Task: estimate the rev-vdW-DF2 result for PdWS₂Se₂ [P2/m, monoclinic].
Answer: electronic density of states near the Fermi level (within about 0.2 eV) 0.581 states/eV per atom

Task: estimate the WC result for MgPt₂In₃ [R3m, rhombohedral].
Answer: electronic density of states near the Fermi level (within about 0.2 eV) 0.424 states/eV per atom